Simulation summary

Crystal  Symmetry  Functional  Computed direct band gap [eV]
MgZnSe2  P3m1, trigonal  DFT-LDA  1.456
rhombohedral KNbO3  R3m, rhombohedral  HSE06@PBE  4.827